Sn2Si2Ge3C (Cm), (010) surface, 5.8 Å film | DFT-PBE | surface energy 0.4 J/m^2
CdSn2O3 (C2/m), (100) facet, slab thickness = 9.1 Å | vdW-DF-C09 (remark: doubtful: it includes the strain energy of another functional's geometry) | surface energy 0.7 J/m^2